Calculated properties

Task: estimate the TPSSh result for Br2 Ge1 La2 (space group P-3m1, trigonal) (under +3.38% shear between [1-100] and [11-20]).
Answer: calculated min. direct gap 0.698 eV